ordered W₀.₅Mo₀.₅O₂ [P6̄m2], -3% isotropic strain within the (0001) plane; PBE+D3(BJ); electron band mass: 0.69 m₀
HfSnGe₂O₈ [I4̄]; MACE-MPA-0+D3(BJ) (machine-learned potential); lowest zone-center optical phonon frequency (negative if imaginary): 124.2 cm⁻¹